Calculated properties

r2SCAN gives an O atom (bonded to 4 In; 3.92 Å from the defect) at an O vacancy (charge 0; the missing O was bonded to 2 In and 1 Ga; nearest metals Ga at 1.2 Å, In at 1.8 Å, In at 2.6 Å, Ga at 3.3 Å and Zn at 3.6 Å) in low-density amorphous InGaZnO<sub>4</sub> (5.53 g/cm³) (remark: such values missed their lab check; a learned potential made the glass) a ¹⁷O quadrupolar coupling constant C_Q of -1.89 MHz and a η (EFG) of 0.49.